Computed values

Within RPBE on rescaled r2SCAN geometries, one additional O atom incorporated in an amorphous Ni₅₀Zr₅₀ matrix (in one cell, at the highest saddle of the easiest endless path, with nearby atoms Ni 1.99, Zr 2.08, Zr 2.21, Zr 2.46, Zr 2.50 Å away, without zero-point energy) (remark: not checked against measurements; a site's energy may be too low, if the glass itself settled; a most stable site has a host atom moved to another place, and a lower one may have been missed; for H in metallic glasses such barriers are mostly above the measured ones; a learned potential made the glass) is found to have an activation barrier for diffusion of 1.56 eV.

Within RPBE on rescaled r2SCAN geometries, an extra S atom in amorphous W2N (in one cell, at the highest saddle of the easiest endless path, with nearby atoms W 2.28, W 2.28, W 2.32, W 2.36, N 2.40, N 2.58, W 2.86 Å away, without zero-point energy) (remark: not checked against measurements; a most stable site has a host atom moved to another place, and a lower one may have been missed; an unconverged hop may be higher; for H in metallic glasses such barriers are mostly above the measured ones; a learned potential made the glass) is found to have an activation barrier for diffusion of 3.11 eV.

Within RPBE on rescaled r2SCAN geometries, one additional Br atom incorporated in an amorphous TiSi matrix (mean across simulation boxes, uncorrected for zero-point motion) (remark: not checked against measurements; a site's energy may be too low, if the glass itself settled; a most stable site has a host atom moved to another place, and a lower one may have been missed; a saddle's energy may be too low, if the glass itself settled; an unconverged hop may be higher; the chain of hops may not join up in DFT; for H in metallic glasses such barriers are mostly above the measured ones; a learned potential made the glass) is found to have an activation barrier for diffusion of 2.77 eV.

one additional S atom incorporated in an amorphous Ta₂N matrix (in one cell, at the highest saddle of the easiest endless path, with nearby atoms Ta 2.23, Ta 2.26, Ta 2.30, Ta 2.53, Ta 2.68 Å away, without zero-point energy) was studied in RPBE on rescaled r2SCAN geometries (remark: not checked against measurements; a most stable site has a host atom moved to another place, and a lower one may have been missed; for H in metallic glasses such barriers are mostly above the measured ones; a learned potential made the glass), where its activation barrier for diffusion equals 4.41 eV.

Within RPBE on rescaled r2SCAN geometries, one additional B atom incorporated in an amorphous WN matrix (single supercell, highest saddle of the minimax percolating path, d(N) = 1.46 Å, d(W) = 2.07, 2.15, 2.39 Å, ZPE-uncorrected) (remark: not checked against measurements; a most stable site has a host atom moved to another place, and a lower one may have been missed; an unconverged hop may be higher; for H in metallic glasses such barriers are mostly above the measured ones; a learned potential made the glass) is found to have an activation barrier for diffusion of 3.21 eV.

one additional S atom incorporated in an amorphous Ta₄N₅ matrix (in one cell, at the highest saddle of the easiest endless path, with nearby atoms N 1.96, Ta 2.40, Ta 2.46, Ta 2.47, Ta 2.76 Å away, without zero-point energy) was studied in RPBE on rescaled r2SCAN geometries (remark: not checked against measurements; a most stable site has a host atom moved to another place, and a lower one may have been missed; for H in metallic glasses such barriers are mostly above the measured ones; a learned potential made the glass), where its activation barrier for diffusion equals 3.45 eV.

one additional O atom incorporated in an amorphous Mo₂C matrix (mean across simulation boxes, uncorrected for zero-point motion) was studied in RPBE on rescaled r2SCAN geometries (remark: not checked against measurements; a most stable site has a host atom moved to another place, and a lower one may have been missed; for H in metallic glasses such barriers are mostly above the measured ones; a learned potential made the glass), where its activation barrier for diffusion equals 2.34 eV.